Simulation summary

compound	space group	functional	formation energy [eV atom⁻¹]
KBa8Cu3(AsO4)7(SO4)	P1	r²SCAN+U	-2.2